## tetragonal TiNb3Co4 (space group P4/mmm)
DFT (LDA) results
net magnetization: 0.1 μB/atom